First-principles data

We ran PBEsol ΔSCF on r2SCAN+rVV10 geometries on a surface Ge atom (bonded to 3 Ge, and to Cl of the adsorbate; 0.6 Å below the adsorbate-free surface's top heavy atom) beside intact adsorbed TiCl4 on bare Ge(100), with buckled dimers (p(2×2)) (coverage 0.78 per nm²) (remark: its lab check passed, but had no case like this; a 3p hole stands in for the 3d one) and found that its BE(Ge 3d5/2) relative to E$_{vac}$ of the surface prior to adsorption (single-line experimental calibration) is 34.22 eV and its Ge 3d5/2 relative binding energy (substrate line set to zero) is 0.39 eV.